[r²SCAN+rVV10] GeSiCSn (R3m) (remark: doubtful: it includes the strain energy of another functional's geometry): E_form = 0.39 eV atom⁻¹
[PBE] La2ZnP2Te (P-6m2), -0.75% equibiaxial strain in (0001): ΔE vs. the undeformed cell = 0.895 meV/atom, average in-plane normal stress (+ tensile, − compressive) = -0.529 GPa
[PBE] Al2YN3 (Cmcm): ρ = 4.640 g/cm3, average nearest-neighbor distance ⟨dNN⟩ = 1.996 angstrom, lattice parameter along the a axis = 4.595 angstrom, b-axis lattice constant = 12.58 angstrom, lattice constant c = 4.579 angstrom, average distance from the Al site to its 6 nearest neighbors = 2.200 angstrom
[GW (G0W0 from LDA)] rock-salt lead(II) selenide: theoretical direct gap Eg,dir = 0.522 eV [expt.: smallest direct gap = 0.29 eV (rocksalt, 300 K)]
[LDA] W3NbSi8 (Cmmm), -1% [010] uniaxial strain: theoretical band gap = 0.00 eV
[GLLB-SC] Ge3HfO8 (Immm), +0.75% [010] uniaxial strain: theoretical band gap = 3.53 eV
[WC] PbFe2HfO6 (R32): total magnetic moment per atom = 0.60 μB/atom
[PBEsol] SnSi2Ge3 (P3m1), -0.5% [1-100] uniaxial strain: theoretical band gap = 0.00 eV
[SevenNet-l3i5 (machine-learned potential)] barium titanium oxide (Pm-3m), fixed PbTiO3 cell: wavenumber of the lowest-lying optical phonon at the Brillouin zone centre (negative if imaginary) = -129.6 1/cm
[GW (G0W0 from PBE)] germanium(IV) sulfide (P42/nmc): theoretical direct gap Eg,dir = 2.339 eV
[EAM (force field)] Mg2Cu3Au (R-3m) (remark: doubtful: it relaxed to a cell whose proportions differ from the given one's by over 8%): polycrystalline shear modulus in the Voigt-Reuss-Hill approximation = 32.52 GPa, Hill Young's modulus EH = 88.19 GPa, single-crystal elastic constant C11 = 135.8 GPa, single-crystal elastic constant C12 = 74.97 GPa, single-crystal elastic constant C13 = 83.23 GPa, single-crystal elastic constant C33 = 172.5 GPa
[HSE06] Cd2HgSTe2 (Imm2), +1.6% uniaxial strain along [001]: theoretical band gap = 0.61 eV